DFT results

- As substituting for Si at the symmetric Σ3 [1-10] tilt grain boundary with (111) boundary plane in fluorite NiSi2, substitutional at the most open Si site, one solute per 0.88 nm²: r2SCAN meta-GGA (remark: not checked against measurements) segregation energy relative to a substitutional site in bulk NiSi2 (negative = favorable segregation) -1.09 eV